Rh (Fm-3m), Ag substituting for Rh at the (111) coherent twin boundary by RPBE on r²SCAN geometries (remark: not checked against measurements) -> segregation energy at the site closest to the fault plane (negative = bound) -0.056 eV
a-Ga-Zn-O (cation ratio Ga:Zn = 1:5), Zn atom (neighbours O at 1.87, 1.92, 2.16 and 2.20 Å; nearest metal Zn at 2.84 Å; 4.93 Å from the defect) at an O vacancy (charge +1; the missing O was bonded to 4 Zn; nearest metals Zn at 1.6 Å, Zn at 2.1 Å, Zn at 2.7 Å, Zn at 2.7 Å and Ga at 3.2 Å) by HSE06 on r²SCAN geometries (remark: a learned potential made the glass; this form is never the stable one in HSE06) -> integrated s spin density within the atom's PAW sphere 0.002 electrons, p component of the local spin magnetization in the PAW sphere 0.002 electrons, d-orbital spin population in the atom's PAW sphere 0.001 electrons
amorphous SiBCN network in which 8% of the atoms are hydrogen (simulation cell Si28B24N54C8H10), reaction B-N + NH3 → B-NH2 + H-N of one molecule with one B-N bond, one typical site, d(B–N) = 1.45 Å, attacked B bound to 2 N + 1 C, leaving N to 1 B + 2 Si, ∠(attacked–leaving–neighbor) = 104°, 116° by r²SCAN on r²SCAN+rVV10 geometries (remark: not checked against measurements; the glass is a bond-switching model; other bonds change too; this glass's gap and easiest reactions may be those of defects) -> pre-reactive complex energy relative to the separated reactants (free molecule and empty glass) -1.02 eV
amorphous InGaZnO4 with 6.9 OH per nm², C atom (bonded to 2 H, C and Ga; one of 3 alike) of intact adsorbed GaEt3, coverage 0.86 per nm² by r²SCAN ΔSCF on r²SCAN+rVV10 geometries (remark: its lab check passed, but had no case like this; one small patch, and a learned potential made the glass; the surface is metastable, as it has a lower form) -> C 1s core ionization energy (relative to the vacuum level of the surface with no adsorbate, calibrated using one experimental peak) 288.15 eV
adsorbed CH3CHCH2 on Si-terminated NbSi2(10-12) by r²SCAN+rVV10//rev-vdW-DF2 (remark: the same calculation in rev-vdW-DF2 missed its lab check) -> adsorption energy E_ads (negative = bound) -1.27 eV, ΔE_form (ref. CH4(g) and H2(g)) 1.90 eV
corundum (Al2O3), copper in an interstitial position (Cu_{i}), charge +2, spin 1/2, about Ci symmetry, nucleus: Cu with 6 O at 1.93 to 2.06 Å and 2 Al at 2.25 Å, part of the defect and with the most spin by DD-PBE0 on HSE06 geometries -> N↑ − N↓ in the atom's Voronoi cell 0.740 electrons
gas-phase dissociative ionization e⁻ + InMe2(OMe) → InMe(OMe)⁺ + CH3 + 2 e⁻ by CCSD(T)//ωB97X-D3(BJ) (remark: not checked against measurements) -> thermochemical threshold at 0 K 9.24 eV
dissociation of gaseous GaCl3(PH3) into GaCl3 and PH3 by r²SCAN-D4//ωB97X-D3(BJ) (remark: not checked against measurements) -> dissociation energy at 0 K 0.72 eV
the aqueous cleavage of the Si-H bond of Si(OH)-H on an edge of a ten-atom cage cut from silicon and capped with H, as on a (100) face (a cluster model of silicon) by water, 3 further explicit waters, in pure water, associative path by LC-ωPBE-D3(BJ)/SMD//B3LYP-D4 (remark: this method missed its lab check; the change with temperature is unreliable) -> log10(k_Eyring/s⁻¹) per bond at 80 °C in pure water -4.1, log10(k_Eyring/s⁻¹) per bond at 160 °C in pure water -2.7
acetylacetone (enol) adsorbed on Ru(0001), with a quarter layer of O in hcp hollows (2×2), associative (non-dissociative) adsorption at 0.99 nm⁻² by rev-vdW-DF2 -> d_min(O_ads-Ru_surf) 2.18 Å
isolated W adatom on Mo(110) whose top layer contains Si at a fraction of 1/4 by transition-state theory on PBEsol with r²SCAN+rVV10's prefactor (remark: not checked against measurements; the added element's arrangement is assumed; the prefactor is assumed, and may be tenfold off) -> rate per path of the adatom exchange mechanism with a surface-layer atom at 25 °C 0.99 s⁻¹, rate per path of the adatom exchange mechanism with a surface-layer atom at 100 °C 320 s⁻¹, rate per path of the adatom exchange mechanism with a surface-layer atom at 250 °C 240000 s⁻¹, rate per path of the adatom exchange mechanism with a surface-layer atom at 400 °C 9.1e+06 s⁻¹
beta-Si3N4 (P63/m), Ti on Si's site next to a vacancy of N, charge +1, on the N site with 3 Si at 1.73 Å, atom: N with 2 Si at 1.72 to 1.73 Å and 1 Ti at 1.87 Å, 1.9 Å from the defect by HSE06 ΔSCF on r²SCAN geometries (remark: such values missed their lab check) -> nitrogen 1s core-electron binding energy minus its value at the same site in the defect-free lattice 0.00 eV, N 1s core-level binding energy shift relative to the average over N sites in the perfect crystal 0.11 eV
[In(C2H7NO)(OH)(H2O)3]2+ (solvent: water), distorted octahedral, singlet, ligand bound by 1 alcohol OH and 1 amine N, protonated at coordinated alcohol O; ligand, in any protonation state: ethanolamine by ωB97M-V/SMD//B3LYP-D4 with no outer waters -> Wiberg bond order between indium and the ligand's amine nitrogen 0.38, Wiberg bond order from In to the ligand's alcohol OH 0.26, Wiberg bond index (WBI) between In and the hydroxo ligand 0.62, smallest In–O(water) Wiberg bond index (WBI) 0.27, largest In–water Wiberg bond order 0.29
alpha-quartz SiO2 (P3221), B on Si's site next to F on O's site, charge -1, spin 1/2, about C1 symmetry, nucleus: Si with 3 O at 1.65 Å, with the most spin by DD-PBE0 on HSE06 geometries (remark: this charge is never the stable one; the isotropic part lacks core polarization) -> isotropic hyperfine constant a(²⁹Si) -1577 MHz, anisotropic ²⁹Si hyperfine constant b (A∥ = a + 2b) -57.6 MHz
Ag (single atom) / free-standing pristine 1L 1T-HfS2 by rev-vdW-DF2 on r²SCAN+rVV10 geometries (remark: the same calculation in r2SCAN+rVV10 missed its lab check) -> binding energy at the global-minimum site with respect to the free atom, positive if bound 1.27 eV
intermediate 2 of the aqueous SiF3-N(SiH3)2 + HF2⁻ reaction (silicon nitride cluster model, Si–N cleavage), 3 further explicit waters, etchant at 1 mol/L, associative path; at this point: adduct by B3LYP-D4/C-PCM -> silicon–nitrogen separation along the bond to the leaving group 1.828 Å
unsupported orthorhombic SnO2(100) film (α-PbO2 type, Pbcn, 8 cation layers), Miller indices referred to a 4.7 × 5.7 × 5.2 Å cell, clean surface by r²SCAN+rVV10 (remark: this method missed its lab check) -> relative change in interlayer spacing from the bulk value for cation layers 1 and 2 (layer 1 at the surface, mean of the two faces) -1.1 %, relative change in interlayer spacing from the bulk value for cation layers 2 and 3 (layer 1 at the surface, mean of the two faces) -0.5 %, relative change in interlayer spacing from the bulk value for cation layers 3 and 4 (layer 1 at the surface, mean of the two faces) -0.2 %, relative change in interlayer spacing from the bulk value for cation layers 4 and 5 (layer 1 at the surface, mean of the two faces) -0.3 %
hydroxyl-terminated monoclinic HfO2(-111) with 2.3 terminal and 2.3 bridged OH per nm², band of the antisymmetric Hf-O stretch of O bonded to four Hf (mixed with the skeletal bend at Hf bonded to two Cl and three O; skeletal bend at Hf bonded to six O; one mode per cell) at the reacting site before the step (O)2HfCl2* + H2O → (O)2HfCl(OH)* + HCl (earlier: HfCl4 binds at O-H and loses Cl as HCl, then the grafted group loses Cl as HCl to another O-H), simulation cell of 1.3 nm² by r²SCAN+rVV10 (remark: not checked against measurements; less sure, as it couples to atoms that were held) -> infrared band strength per cell for out-of-plane polarisation 15 km/mol
gas-phase dissociation GeCpCl3⁺ → GeCpCl2⁺ + Cl by ωB97M-V//ωB97X-D3(BJ) (remark: not checked against measurements) -> ΔE_diss(0 K) 2.52 eV
gas-phase reaction SnH3(tBu) → SnH4 + Me2C=CH2 by ωB97M(2)//PBE0-D3(BJ) (remark: not checked against measurements) -> ΔH_rxn at 298 K 83.5 kJ mol⁻¹
reaction Al(Me-amd)(CH3)* → Al(CH3)* + Me-amd* on Cu(111), Me-amd: N,N'-dimethylacetamidinate by optB88-vdW//rev-vdW-DF2 (remark: this method puts whole depositions too far uphill) -> energy change of the surface reaction, each species adsorbed on its own 1.04 eV
surface reaction CH3OH_ads → CH2OH_ads + H_ads on single-crystal Ir(111) by rev-vdW-DF2 (remark: not checked against measurements) -> energy change of the surface reaction, each species adsorbed on its own -0.22 eV
AlN, complex of a nitrogen monovacancy and carbon at the nitrogen position (V_{N}–C_{N}), charge +2, atom: N with 5 Al at 1.93 to 2.20 Å, 4.8 Å from the defect by PBEsol ΔSCF on r²SCAN geometries (remark: such values missed their lab check) -> N 1s core-level binding energy shift from the defect-free crystal 1.35 eV
Br atom transfer from adsorbed TiBr2 to the Si-terminated C54-TiSi2(111) surface, leaving TiBr* by RPBE//rev-vdW-DF2 (remark: this method puts whole depositions too far uphill) -> energy change of the surface reaction, each species adsorbed on its own 0.02 eV
gaseous TiH2Cl2, name: dichlorodihydridotitanium by CCSD(T)//ωB97X-D3(BJ) (remark: not checked against measurements) -> ionization energy without geometry relaxation 11.53 eV, AIE (cation rearranges) 7.99 eV, VEA 1.84 eV, adiabatic electron affinity 2.22 eV, anion vertical detachment energy 2.53 eV
amorphous In-Ga-Zn oxide (In:Ga:Zn = 1:1:4), O vacancy (charge +1; the missing O was bonded to 1 In, 1 Ga and 2 Zn; nearest metals Ga at 1.8 Å, Zn at 2.0 Å, In at 2.5 Å, Zn at 2.6 Å and Ga at 3.2 Å) by HSE06 on r²SCAN geometries (remark: not checked against measurements; a learned potential made the glass; this form is never the stable one in HSE06) -> root-mean-square width of the entire electron spin resonance spectrum arising from indium, gallium and hydrogen hyperfine interactions 61.9 mT, root-mean-square width of the entire electron spin resonance spectrum arising from indium, gallium and hydrogen hyperfine interactions (neglecting the nucleus that broadens it most) 7.0 mT, effective fraction of the ~160-atom cell over which the spin is delocalised (participation ratio) 0.045
isolated Ni⁰–Ge⁰ atom pair, lowest-energy spin-unrestricted solution found by scalar-relativistic r²SCAN -> number of unpaired electrons (n_α − n_β) at r = 0.6 Å 2, number of unpaired electrons (n_α − n_β) at r = 0.7 Å 2, number of unpaired electrons (n_α − n_β) at r = 0.8 Å 2, number of unpaired electrons (n_α − n_β) at r = 0.9 Å 2, number of unpaired electrons (n_α − n_β) at r = 1.1 Å 2, number of unpaired electrons (n_α − n_β) at r = 1.2 Å 2
pseudomorphic GaP layer on the Si(001) substrate, P atom (bonded to 1 Si at 2.30 Å and 3 Ga at 2.36 to 2.41 Å; 1.3 Å into the GaP from the interface) in a stack by r²SCAN ΔSCF on HSE06 geometries (remark: atoms' shifts narrowly missed their lab check; one small model of the interface) -> P 2p chemical shift from the average binding energy in the bulk-like region of the GaP 0.14 eV
V_O near the a-SiO2/a-InGaZnO4 interface, model 2, 5.3 Å into the amorphous SiO2 from interface 2, total charge 0, reaction: Si-Si + H2 → Si-H + H-Si by r²SCAN+rVV10 + transition-state theory with a kT/h prefactor (remark: one path at one site in one model; may include a change elsewhere in the stack; not checked against measurements) -> base-10 logarithm of the zero-point-corrected forward rate in s⁻¹ at 125 °C -7.4, base-10 logarithm of the zero-point-corrected forward rate in s⁻¹ at 400 °C 1.1, log10 of the ZPE-corrected reverse rate constant in s⁻¹ at 125 °C -30.0, log10 of the ZPE-corrected reverse rate constant in s⁻¹ at 400 °C -12.3
scission of chemisorbed HCHO into adsorbed CH2 and adsorbed O on CsCl-type RuSi(110) with Ru/Si termination by harmonic transition-state theory on rev-vdW-DF2 (remark: this method missed its lab check on barriers) -> log10 of the rate constant of the forward reaction in s⁻¹ at 200 °C 3.9, log10 of the rate constant of the forward reaction in s⁻¹ at 300 °C 5.4, log10 of the rate constant of the forward reaction in s⁻¹ at 400 °C 6.6, base-10 logarithm of the per-site reverse rate constant in s⁻¹ at 300 °C and unit coverages 2.1, base-10 logarithm of the reactive sticking coefficient at 300 °C -4.0
P42/nmc tetragonal Hf0.5Zr0.5O2, Ga on 6.25% of cation sites, compensating O vacancies on 1.56% of O sites, epitaxially strained to the (111) plane of the polar phase at -2% biaxial strain, in its own lowest-energy orientation, single Hf15Zr15Ga2O63 SQS by r²SCAN+rVV10 (remark: the tetragonal cell is distorted, and is tetragonal only on average; the cell is held, and may deform if free) -> average Z*_Born(Ga) 3.38 e, average Z*_Born(Hf) 5.18 e, average Z*_Born(Zr) 5.30 e, average Z*_Born(O) -2.60 e
a single Mo adatom on Ta(110) with Au in a quarter of its top layer by r²SCAN+rVV10 (remark: the added element's arrangement is assumed) -> energy change upon incorporation by exchange with a surface atom -1.611 eV